Simulation summary

densified amorphous SiO2, one NH3 molecule, at one cell's lowest site, centred 2.89 Å from the nearest atom of the undisturbed glass, closest contact H to O 2.24 Å, at rest / r²SCAN+rVV10 (remark: the glass is a bond-switching model) / rigid-host harmonic ω_max of the guest 3590 cm-1 / 2nd highest harmonic vibrational wavenumber of the guest in the rigid glass 3550 cm-1 / 3rd highest harmonic normal-mode frequency of the gas species with the glass network fixed 3450 cm-1 / 4th highest guest harmonic frequency in the frozen-host approximation 1650 cm-1 / 5th highest guest harmonic frequency in the frozen-host approximation 1630 cm-1 / 6th highest guest harmonic frequency in the frozen-host approximation 1100 cm-1
nitrided SiO2 film on the Si(001) substrate, O atom (bonded to 2 Si at 1.62 Å with an angle of 149°; 5.3 Å into the amorphous SiO2 from the interface) in a stack / HSE06 ΔSCF (remark: atoms' shifts narrowly missed their lab check; one small model of the interface) / O 1s CLS vs. mean BE inside a-SiO2 0.15 eV
gaseous ZnEt(OH), name: ethyl(hydroxo)zinc / ωB97M-V//ωB97X-D3(BJ) (remark: not checked against measurements) / first vertical ionization energy 10.01 eV / adiabatic IE 9.34 eV
ZrO2, antipolar o-phase (Pbca), Si on 3.12% of cation sites, 1.56% of O sites vacant and uncompensated, fully relaxed Zr31SiO63 supercell, one special quasi-random structure / DFT-LDA (remark: not checked against measurements) / total energy difference with respect to the polar Pca2_1 polymorph 1.1 meV per formula unit
N2_ad → 2 N_ad on Rh(111) with a preadsorbed N layer of 6.0 atoms nm⁻², in-plane cell area 1.01 nm² / harmonic transition-state theory on optB88-vdW//rev-vdW-DF2 (remark: the same calculation in rev-vdW-DF2 missed its lab check on clean surfaces' barriers; the layer has a lower arrangement that the search missed) / log10(kf/s⁻¹) at 200 °C -21.1 / log10(kf/s⁻¹) at 300 °C -15.4 / log10(kf/s⁻¹) at 400 °C -11.4 / base-10 logarithm of the reaction probability per incident gas molecule at 300 °C, if not blocked by the layer -26.2
a-TiO2 with an OH site density of 4.1 sites/nm², reaction Ru(tmm)(CO)3 → Ru(tmm)(CO)2* + CO (Ru(tmm)(CO)3 = tricarbonyl(trimethylenemethane)ruthenium) at a full inhibitor layer of acetic acid (bound by AcOH + OH* → C2H3O2* + H2O; 4.1 per nm²), A = 1.46 nm² per cell / ωB97M-V//r²SCAN+rVV10 (remark: not checked against measurements; one patch of a glass that a learned potential made) / ΔEr for forming the adsorbed products from the non-interacting reactants 0.49 eV / energy of the separated products relative to the separated reactants 0.65 eV
wurtzite GaN alloyed with Mg and W at 37.5% and 12.5% of the cation sites, respectively, zero external stress, random alloy modelled by one Ga24Mg18W6N48 SQS, no domain walls / r2SCAN meta-GGA (remark: not checked against measurements; the gap is narrow, which makes responses unsure) / second-order elastic constant C11 244 GPa / second-order elastic constant C12 106 GPa / second-order elastic constant C13 81 GPa / second-order elastic constant C33 181 GPa / second-order elastic constant C44 67 GPa
3C-SiC, Sr_Si, charge state +2, 2 unpaired electrons, free-carrier scattering neglected / HSE06 (partly with r²SCAN force constants) + T-matrix and Boltzmann transport (remark: the same calculation in r2SCAN missed its lab check on dopants that give free carriers; the defect's scattering is probably a little low; leaves out scattering by the defect's spin or reorientation; may not be converged in the phonon mesh; rough, as it's largely extrapolated to long waves; from a small supercell, whose images affect the defect strongly) / lattice thermal conductivity κL (300 K, 1e21 defects/cm³) 50.1 W/m·K
Si-O scission by HO2⁻(aq) (no O-O scission in the anion, SiO2 modeled as the cluster Si(OSiH3)(OH)2-OSiH3), extra explicit waters: 3, etchant: 1 M, mechanism: associative / r²SCAN-D4/SMD//B3LYP-D4 (remark: this method missed its lab check; the change with temperature is unreliable) / base-10 logarithm of the per-bond Eyring rate in s⁻¹ at 80 °C and an etchant concentration of 1 mol L⁻¹ 2.8
wurtzite AlN (P63mc), Pb on Al's site, charge -1, no free-carrier scattering, 1e20 defects/cm³, averaged over directions / HSE06 (partly with r²SCAN force constants) + T-matrix and Boltzmann transport (remark: the same calculation in r2SCAN missed its lab check on dopants that give free carriers; the defect's scattering is probably a little low) / lattice thermal conductivity suppression (1 − κL/κL,0) at room temperature 73 % / additional thermal resistivity at room temperature 8.0 m K/kW
amorphous InGaZnO4, O atom (of a hydroxyl; neighbours Ga at 1.90 Å (which has 4 O), In at 2.17 Å (5 O); H at 0.981 Å; 0.98 Å from the defect) at interstitial H (charge +1; as a hydroxyl; nearest metals Ga at 2.5 Å, Ga at 2.6 Å, In at 2.6 Å, Ga at 2.9 Å and Zn at 3.1 Å) / HSE06 ΔSCF on r²SCAN geometries (remark: a learned potential made the glass; without the cell's charged background, about 0.2 eV higher per unit of positive charge) / O 1s core-level shift (CLS) from the mean O binding energy in the pristine film 1.84 eV
Mo at the [1-100](11-24) STGB in hcp Ru (tilt axis [1-100], boundary plane (11-24)), solute replacing Ru at 1.8 Å from the GB plane, coverage of 1 atom per 0.65 nm² / r2SCAN meta-GGA (remark: this method missed its lab check) / impurity segregation energy with respect to the substitutional position in bulk Ru (negative = attractive) -0.16 eV
Al interstitial in a-TeO2, charge state q = +3, electron chemical potential at midgap, average over the cells' most stable sites / DD-PBE0 on r²SCAN geometries (remark: not checked against measurements; a learned potential made the glass) / solution energy relative to a free Al atom -8.94 eV
an extra K atom in amorphous Zr2Al2O7, Fermi level at mid-gap / HSE06 on r²SCAN geometries (remark: not checked against measurements; a learned potential made the glass) / thermodynamically stable charge state 1 e
diamond cubic Si (Fd-3m), Ga on Si's site next to Zn on Si's site, charge 0, spin 1/2, about Cs symmetry, nucleus: Si with 3 Si at 2.34 to 2.37 Å and 1 Ga at 2.38 Å, 4.53 Å from the atom with the most spin, mean of 2 alike / DD-PBE0 on HSE06 geometries (remark: probably depends on the cell's size; the isotropic part lacks core polarization) / isotropic part of the ²⁹Si hyperfine tensor -2.58 MHz / axial component b of the ²⁹Si hyperfine tensor (A∥ = a + 2b) -2.91 MHz
beta-Ga2O3 (C2/m, #12), As_O, O site surrounded by 4 Ga atoms averaging 2.01 Å away, m_tot(q = +5) = 0 μB, m_tot(q = +4) = 1 μB / DD-r²SCAN (remark: it has rearranged away from the named sites; the same atoms are lower as another defect; one charge is never the lowest (negative U); an unsure charge correction; the host also self-traps holes; such values missed their lab check) / vertical emission energy for radiative hole capture at charge state +4 0.95 eV
GeCl2(OH)–OGeH3 + H2O (aqueous Ge–O cleavage, GeO2 cluster model), microsolvated by 3 additional waters, in pure water, associative channel / r²SCAN-D4/SMD//B3LYP-D4 (remark: this method missed its lab check) / ΔG_TS4 relative to the sum of the isolated reactants (Ge-O scission, T = 25 °C) 27.3 kJ/mol / relative Gibbs energy of the post-reaction complex (25 °C, separated reactants as zero) 10.1 kJ/mol
reaction Ir(acac)3* → Ir(acac)2* + acac* on Ir(111) precovered with 3.7 NH per nm², 1.61 nm² cell, acac: acetylacetonate / rev-vdW-DF2 (remark: this method missed its lab check on clean surfaces' barriers; the search may have missed a lower arrangement of the layer; the clean surface was searched harder than the layer; it binds differently on the clean surface; the clean surface's value is doubtful) / transition-state energy relative to that on the clean surface, both referenced to the gas phase 1.20 eV
α-Al2O3 (R-3c, #167), C_Al, charge +3, C1 but nearly C3 symmetry, atom: the defect's C, with 3 O as neighbours / r2SCAN meta-GGA / highest single-atom vibrational wavenumber with all other atoms frozen 1233 cm-1 / middle principal Einstein frequency of the atom with the rest of the lattice held fixed 1215 cm-1 / ν̃_E (softest axis, all other atoms fixed) 734 cm-1
gas-phase reaction Ni(EtCp)2 → Ni(EtCp) + EtCp / r²SCAN+rVV10//PBE0-D3(BJ) (remark: not checked against measurements) / heat of reaction, ΔH, at 298 K 376.3 kJ/mol
the sublimation 1/2 Fe2(C4H14NSi2)4(s) → FeC8H28N2Si4(g) (C4H14NSi2 has SMILES C[SiH](C)[N-][SiH](C)C), molecular crystal, space group P-1, 1 formula unit per primitive cell / r²SCAN-D4//rev-vdW-DF2 (remark: the same calculation in rev-vdW-DF2 missed its lab check on differences between like compounds; the crystal's bond lengths may be wrong, to judge by measurements) / electronic sublimation energy (no vibrational corrections) 175.3 kJ/mol / estimated sublimation enthalpy ΔH_sub at 298 K (static ΔE_sub − 2RT) 170.3 kJ/mol
bare W(110), ordered monolayer of the amine C4H11N (R-NH2 → RNH2*, R = butyl), 4.04 molecules per nm², 2 per cell / BEEF-vdW on rev-vdW-DF2 geometries (remark: this kind of calculation missed its lab check; such changes were mostly too negative) / work-function modification Δϕ due to the coating -2.68 eV
hydroxylated monoclinic HfO2(-111), with 2.3 terminal OH and 2.3 bridging OH per nm², C atom (in C8H13HfO; bonded to 3 H and Hf, and to Hf of the surface) of the adsorbed product of the step O-H* + Hf(MeCp)2Me(OMe) → O-Hf(MeCp)Me(OMe)* + MeCpH, coverage 0.76 per nm² / HSE06 ΔSCF on r²SCAN+rVV10 geometries (remark: not checked against measurements; the product may have lower forms) / core-level C 1s binding-energy shift (relative to C bonded to 3 H and Hf in gaseous Hf(MeCp)2Me(OMe)) 0.22 eV
gas-phase dissociative electron attachment e⁻ + GeMeCl3 → GeCl3 + CH3⁻ / B2GP-PLYP-D3(BJ)//ωB97X-D3(BJ) (remark: not checked against measurements) / 0 K thermochemical threshold energy 3.38 eV
SiCO glass without hydrogen (carbon content 9 at.%, represented by Si42C10O64), reaction Si-C + HF → Si-F + H-C of one molecule with one Si-C bond, one representative site: d(Si–C) = 1.89 Å, attacked Si neighbors 3 O + 1 C, leaving C neighbors 4 Si, ∠Si–C–Si = 107°, 114°, 117° from this bond / r²SCAN+rVV10 (remark: the glass is a bond-switching model) / theoretical Γ-point band gap of the cell before the molecule is introduced 5.45 eV / theoretical reactant-state energy gap of the cell at the Gamma point (molecule alongside) 5.47 eV / theoretical band gap Eg at Γ for the transition structure 5.44 eV / theoretical Γ-point band gap of the product supercell 5.54 eV
the gas-phase dissociative ionization e⁻ + GeH(OH) → Ge(OH)⁺ + H + 2 e⁻ / PBE0-D3(BJ)//ωB97X-D3(BJ) (remark: not checked against measurements) / 0 K thermochemical threshold energy 9.67 eV
gaseous Ir(CO), name: carbonyliridium / binary-encounter-Bethe (BEB) theory on Hartree-Fock orbitals with an ωB97M-V threshold (remark: not checked against measurements; Hartree-Fock's electronic state may differ from DFT's) / total electron-impact ionization cross section Q_ion(10 eV) 0.193 Å² / total electron-impact ionization cross section Q_ion(12 eV) 0.829 Å² / total electron-impact ionization cross section Q_ion(15 eV) 2.06 Å² / total electron-impact ionization cross section Q_ion(20 eV) 3.84 Å² / total electron-impact ionization cross section Q_ion(30 eV) 6.42 Å² / total electron-impact ionization cross section Q_ion(50 eV) 8.45 Å²
hexagonal BaZnSn (P63/mmc, #194), r2SCAN lattice parameters and atomic positions / r²SCAN with spin–orbit coupling / areal ballistic conductance for transport normal to the (0001) plane 0.0495 ×10¹⁵ S/m² / areal ballistic conductance for transport normal to the (10-10) plane 0.0885 ×10¹⁵ S/m² / areal ballistic conductance for transport normal to the (11-20) plane 0.0889 ×10¹⁵ S/m² / areal ballistic conductance for transport normal to the (10-11) plane 0.0844 ×10¹⁵ S/m²
gas-phase ion-pair formation e⁻ + GaH2(NHMe) → GaH2⁻ + NHMe⁺ (rearranged) + e⁻ / B2GP-PLYP-D3(BJ)//ωB97X-D3(BJ) (remark: not checked against measurements) / 0 K thermochemical threshold energy 8.62 eV
OH-terminated wz-CoO(0001), 5.7 bridge-bonded OH per nm², a model for cobalt's native oxide, MoF6 adsorbed, A = 1.40 nm² per cell / transition-state theory on HSE06-D3(BJ)//r²SCAN+rVV10 (remark: not checked against measurements; includes a rearrangement of the surface) / Arrhenius activation energy of molecular desorption at 250 °C 3.00 eV / base-10 logarithm of the rate constant for desorption of the intact molecule in s⁻¹ at 150 °C -18.6 / base-10 logarithm of the rate constant for desorption of the intact molecule in s⁻¹ at 250 °C -11.7 / base-10 logarithm of the rate constant for desorption of the intact molecule in s⁻¹ at 350 °C -7.1 / base-10 logarithm of the rate constant for desorption of the intact molecule in s⁻¹ at 450 °C -3.8
beta-Si3N4 (P63/m), Se on N's site, on the N site with 3 Si neighbours at a mean 1.74 Å, net spin 0 μB at charge +1 and 1 μB at charge 0, in a metastable form at charge 0 / HSE06 hybrid DFT (remark: one charge is never the lowest (negative U); such energies were too low in their lab check) / vertical electron photoionization energy of the defect in charge state 0 2.94 eV / vertical emission energy for radiative hole capture at charge state 0 2.83 eV
transfer of one bromine atom from adsorbed Al(CH3CH(CH2)CH3)Br2 to the Al/Sc-terminated Al3Sc(111) surface leaving adsorbed Al(CH3CH(CH2)CH3)Br / optB88-vdW//rev-vdW-DF2 (remark: this method puts whole depositions too far uphill) / reaction energy E_rxn, non-interacting separate adsorbates -0.14 eV